crystal	space group	case	functional	remark	result
α-Al2O3	R-3c	Rh on Al's site, net spin 0 μB at charge 0 and 1 μB at charge -1	DD-r²SCAN	-	mass-weighted displacement ΔQ between the charge states (0/-1) 1.57 amu^½ Å; largest displacement of an atom between the charge states (0/-1) 0.19 Å
monoclinic ordered Ga$_{0.125}$Al$_{0.875}$N	Cm	W at an interstitial site (W$_{i}$), atomically ordered alloy	DFT-r2SCAN	this charge state isn't settled	distance from the W atom to its nearest neighbour, N (charge +3) 2.11 Å; distance from the W atom to its nearest neighbour, N (charge +2) 2.08 Å
perovskite-type PrScO$_3$	-	space group Pnma, zero stress, pseudocubic axes with a ≤ b ≤ c	r²SCAN+rVV10	not checked against measurements	mean bond angle at the anions that join octahedra 147.1 degrees; largest deviation of a cell angle from 90° 1.9 degrees
hydrogen-passivated Si$_{0.5}$Ge$_{0.5}$(100)-2×1 surface with a single H bonded to every dimer atom	-	etch step (*Ge)2(*SiH)GeH + Br(g) → (*Ge)2(*SiH)Ge• + HBr(g) (Br• taking H), simulation cell of 1.22 nm²	RPBE//r²SCAN+rVV10	not checked against measurements; one random arrangement of the alloy; without the halogen atom's spin-orbit coupling	reaction energy (from the separated reactants to the separated products) -0.89 eV; reaction energy (from the separated reactants to the adsorbed products, before desorption) -0.87 eV
gas-phase dissociation GaH2(NEt2)⁺ → GaH2⁺ + NEt2	-	-	ωB97M-V//ωB97X-D3(BJ)	not checked against measurements	dissociation energy at 0 K 2.61 eV
CHOH on O/Mo(110) at an O precoverage of 6.2 atoms/nm²	-	in-plane cell area 1.12 nm²	r²SCAN+rVV10//rev-vdW-DF2	the same calculation in rev-vdW-DF2 missed its lab check on clean surfaces	formation energy (against CH4(g), H2O(g) and H2(g)) 1.25 eV
first intermediate in the aqueous cleavage of the Si-Si bond of Si(SiH3)2(OH)-SiH3 (a cluster model of silicon) by F⁻	-	no further explicit waters, etchant at 1 mol/L, associative path; at this point: adduct	B3LYP-D4/C-PCM	-	Si-Si distance (bond to the leaving group) 2.356 Å; Si-F distance (new bond) 1.790 Å; angle between the new bond and the bond to the leaving group 92 degrees
pristine Si(100) in the p(2×2) asymmetric-dimer structure	-	band of the symmetric N-C stretch of CH3 bonded to N (mixed with the rock of CH3 bonded to N; Si-N stretch of N bonded to two C and Si; one mode per cell) at the reacting site after the step SiMe3(NMe2) → SiMe3* + NMe2*, in-plane cell area of 1.2 nm²	rev-vdW-DF2	the product may have lower forms	mean length of the stretching bonds 1.455 Å